Simulation summary

monoclinic SnCaK₂Se₄ (P2/m) | PET-MAD-S 1.6 (machine-learned potential) | bulk modulus 34 GPa
Sr3Ca3Zn2 (Pmmm) | DFT-PBEsol | enthalpy of formation -0.08 eV/atom
tetragonal PtMoHf₂ (P4/mmm) | PET-OMAD-S (machine-learned potential) | enthalpy of formation -0.64 eV/atom
triclinic Pb₂ZnMg₃S₄Se₂ (P1), +1.5% biaxial strain in the (001) plane | PET-OMat-S (machine-learned potential) | V/N 27.4 Å³/atom
rhombohedral CoIr₂Zr₄ (R3̄m), -2% biaxial strain in the (0001) plane | DFT-PBEsol | V/N 18.6 Å³/atom
orthorhombic gold(I) iodide (AuI) (Cmcm) | HSE06+D3(BJ) | enthalpy of formation -0.20 eV/atom [lab value: AuI (P42/ncm): formation enthalpy = 0.2 kcal/mol (298 K)]
trigonal MnPbNa₂P₂O₈ (P3̄m1) | DFT (r2SCAN) | enthalpy of formation -2.33 eV/atom
ZrNi2Si2 (I4/mmm), +2% biaxial strain in the (100) plane, other dimensions held | DFT-PBEsol | density of electronic states g(E) within roughly 0.2 eV on either side of the Fermi level 0.625 states/eV per atom | total energy per atom referenced to zero strain 13.83 meV/atom | avg. in-plane stress (+ = tension) 7.885 GPa